Computed values

- trigonal AgCoRhF6 (silver cobalt rhodium fluoride) (space group No. 149): r2SCAN+U volume 14.1 Å³ per atom